DFT results

anti-CdI2-type Ta₂C, at 600 K
functional: r²SCAN
remark: metallic, and in good metals electrons carry most of the heat; by r2SCAN, their part is 52 W/(m K) at 300 K; the lattice part leaves out scattering by electrons, so may be too high
lattice thermal conductivity (a): 110 W/(m K)
lattice thermal conductivity (b): 110 W/(m K)
lattice thermal conductivity (c): 39 W/(m K)

Bi₂PdRuZr₂ (space group I4̄2d), at 300 K
functional: r²SCAN
lattice thermal conductivity (a): 8.3 W/(m K)
lattice thermal conductivity (b): 8.3 W/(m K)
lattice thermal conductivity (c): 8.3 W/(m K)

Ce₂CN₃Cl (space group Cmmm), at 300 K
functional: r²SCAN
lattice thermal conductivity (a): 2.1 W/(m K)
lattice thermal conductivity (b): 2.3 W/(m K)
lattice thermal conductivity (c): 5.0 W/(m K)

AlIn₄CuSe₈ (space group P4̄2m), at 300 K
functional: r²SCAN+rVV10
lattice thermal conductivity: 3.0 W/(m K)
isotopically pure lattice thermal conductivity: 3.0 W/(m K)
lattice thermal conductivity in 100 nm grains: 1.8 W/(m K)
lattice thermal diffusivity: 2.1 mm²/s
isochoric heat capacity: 1.46 MJ/(m³ K)
heat capacity weighted anharmonic linewidth percent of frequency: 1.5

Ca3Cr3N5 (space group P-1), at 300 K
functional: r²SCAN
lattice thermal conductivity: 3.0 W/(m K)
isotopically pure lattice thermal conductivity: 3.1 W/(m K)
lattice thermal conductivity in 100 nm grains: 2.3 W/(m K)
lattice thermal diffusivity: 1.2 mm²/s
isochoric heat capacity: 2.49 MJ/(m³ K)
heat capacity weighted anharmonic linewidth percent of frequency: 2.9

NiTi₂O₁₀P₂ (space group P2₁/c), at 600 K
functional: r²SCAN+U
lattice thermal conductivity (a): 3.3 W/(m K)
lattice thermal conductivity (b): 3.1 W/(m K)
lattice thermal conductivity (c): 3.0 W/(m K)

Ga₂MnSe₄ (space group I4̄2m), at 600 K
functional: r²SCAN
lattice thermal conductivity: 4.1 W/(m K)
isotopically pure lattice thermal conductivity: 4.2 W/(m K)
lattice thermal conductivity in 100 nm grains: 2.7 W/(m K)
lattice thermal diffusivity: 2.5 mm²/s
isochoric heat capacity: 1.64 MJ/(m³ K)
heat capacity weighted anharmonic linewidth percent of frequency: 2.0

BiCoO₅As (space group P1̄), at 300 K
functional: r²SCAN+U
lattice thermal conductivity: 3.4 W/(m K)
isotopically pure lattice thermal conductivity: 3.4 W/(m K)
lattice thermal conductivity in 100 nm grains: 2.3 W/(m K)
lattice thermal diffusivity: 1.4 mm²/s
isochoric heat capacity: 2.38 MJ/(m³ K)
heat capacity weighted anharmonic linewidth percent of frequency: 2.7

Ga₂Te₂S (space group Cc), at 300 K
functional: r²SCAN+rVV10
lattice thermal conductivity (a): 3.8 W/(m K)
lattice thermal conductivity (b): 3.5 W/(m K)
lattice thermal conductivity (c): 5.2 W/(m K)

Cu2MnSiTe4 (space group I-42m), at 600 K
functional: r²SCAN+rVV10
lattice thermal conductivity: 2.7 W/(m K)
isotopically pure lattice thermal conductivity: 2.8 W/(m K)
lattice thermal conductivity in 100 nm grains: 1.6 W/(m K)
lattice thermal diffusivity: 1.8 mm²/s
isochoric heat capacity: 1.52 MJ/(m³ K)
heat capacity weighted anharmonic linewidth percent of frequency: 3.7

NiCoTe₂O₆ (space group C2), at 300 K
functional: r²SCAN+U
lattice thermal conductivity (a): 3.4 W/(m K)
lattice thermal conductivity (b): 1.6 W/(m K)
lattice thermal conductivity (c): 2.7 W/(m K)

Ruddlesden-Popper Fe₂Sr₃O₆ (space group I4/mmm), at 600 K
functional: r²SCAN+U
lattice thermal conductivity (a): 2.9 W/(m K)
lattice thermal conductivity (b): 2.9 W/(m K)
lattice thermal conductivity (c): 2.2 W/(m K)

WCrGaO₆ (space group P4₂nm), at 600 K
functional: r²SCAN+U
lattice thermal conductivity (a): 5.6 W/(m K)
lattice thermal conductivity (b): 5.6 W/(m K)
lattice thermal conductivity (c): 4.9 W/(m K)

CoP₂O₆ (space group C2/c), at 300 K
functional: r²SCAN+U
lattice thermal conductivity: 5.2 W/(m K)
isotopically pure lattice thermal conductivity: 5.2 W/(m K)
lattice thermal conductivity in 100 nm grains: 4.2 W/(m K)
lattice thermal diffusivity: 2.3 mm²/s
isochoric heat capacity: 2.30 MJ/(m³ K)
heat capacity weighted anharmonic linewidth percent of frequency: 1.9

Ta₂O₅ (space group Cmcm), at 600 K
functional: r²SCAN
lattice thermal conductivity: 3.4 W/(m K)
isotopically pure lattice thermal conductivity: 3.5 W/(m K)
lattice thermal conductivity in 100 nm grains: 2.8 W/(m K)
lattice thermal diffusivity: 1.3 mm²/s
isochoric heat capacity: 2.69 MJ/(m³ K)
heat capacity weighted anharmonic linewidth percent of frequency: 5.9

GaFeMn₂O₆ (space group P1), at 600 K
functional: r²SCAN+U
lattice thermal conductivity: 3.9 W/(m K)
isotopically pure lattice thermal conductivity: 3.9 W/(m K)
lattice thermal conductivity in 100 nm grains: 3.3 W/(m K)
lattice thermal diffusivity: 1.0 mm²/s
isochoric heat capacity: 3.80 MJ/(m³ K)
heat capacity weighted anharmonic linewidth percent of frequency: 4.7